crystal  space group  case  method  result
Al2GeTe  I-42d, no. 122  -  a photovoltaic cell's simulation (drift-diffusion, with HSE06's gap and AMSET on r2SCAN's bands)  laser power converter efficiency at a wavelength of 520 nm 32.4 %; PV cell fill factor under monochromatic laser light at 520 nm 81 %; short-circuit current per unit incident power under 520 nm laser illumination 410 mA/W; open-circuit voltage (VOC) at a laser wavelength of 520 nm 0.98 V
magnesium indium telluride (MgIn2Te4)  I-4, no. 82  light: 520, lifetime: 1, gap: HSE06, bands: semilocal  a photovoltaic cell's simulation (drift-diffusion, with HSE06's gap and AMSET on r2SCAN's bands)  laser power converter efficiency at a wavelength of 520 nm 49.0 %; open-circuit voltage (VOC) at a laser wavelength of 520 nm 1.38 V; short-circuit current per unit incident power under 520 nm laser illumination 411 mA/W; PV cell fill factor under monochromatic laser light at 520 nm 87 %
Cu2MgSe4Si  I-4, no. 82  light: 520, lifetime: 1, gap: HSE06, bands: semilocal  a photovoltaic cell's simulation (drift-diffusion, with HSE06's gap and AMSET on r2SCAN's bands)  laser power converter efficiency at a wavelength of 520 nm 56.3 %; open-circuit voltage (VOC) at a laser wavelength of 520 nm 1.63 V; short-circuit current per unit incident power under 520 nm laser illumination 414 mA/W; PV cell fill factor under monochromatic laser light at 520 nm 83 %
S4Te2  C2/m, no. 12  light: 520, lifetime: 1, gap: HSE06, bands: semilocal  a photovoltaic cell's simulation (drift-diffusion, with HSE06's gap and AMSET on r2SCAN's bands)  laser power converter efficiency at a wavelength of 520 nm 40.2 %; open-circuit voltage (VOC) at a laser wavelength of 520 nm 1.46 V; short-circuit current per unit incident power under 520 nm laser illumination 363 mA/W; PV cell fill factor under monochromatic laser light at 520 nm 76 %
Ga2N4SnZn  Pc, no. 7  -  a photovoltaic cell's simulation (drift-diffusion, with HSE06's gap and AMSET on r2SCAN's bands)  laser power converter efficiency at a wavelength of 520 nm 61.3 %; PV cell fill factor under monochromatic laser light at 520 nm 88 %; short-circuit current per unit incident power under 520 nm laser illumination 409 mA/W; open-circuit voltage (VOC) at a laser wavelength of 520 nm 1.70 V
Bi2Mg9Te6  I2_13, no. 199  light: 520, lifetime: 1, gap: HSE06, bands: semilocal  a photovoltaic cell's simulation (drift-diffusion, with HSE06's gap and AMSET on r2SCAN's bands)  laser power converter efficiency at a wavelength of 520 nm 47.6 %; open-circuit voltage (VOC) at a laser wavelength of 520 nm 1.34 V; short-circuit current per unit incident power under 520 nm laser illumination 416 mA/W; PV cell fill factor under monochromatic laser light at 520 nm 85 %